formula & space group & theory & remark & result \\
\hline
Sm30O44(O2) & C2/m & HSE & 4f levels left out & calculated minimum direct energy gap 5.51 eV \\
Rb₂CuF₆ & I4/mmm, #139 & GGA-PBE & - & calculated E_gap 0.1 eV \\
W₃B₂ & P4/mbm, #127 & GGA-PBE & - & shear modulus 175 GPa; Young's modulus of elasticity 447 GPa \\
KMgCl₃ & P4/mbm, #127 & r²SCAN & - & formation energy per atom -2.2 eV per atom \\